DFT results

At the r2SCAN level, V5MoAl2 in I4/mmm shows a unscreened plasma energy of free electrons of 2.64 eV, a least unscreened plasma energy over polarisations of 1.92 eV, a lowest plasmon of 19.38 eV, a plasmonic quality −ε1/ε2 at 633 nm of 0.03, a sunlight absorbed by an opaque piece of 40 % and a daylight through a 10 nm film of 16 %.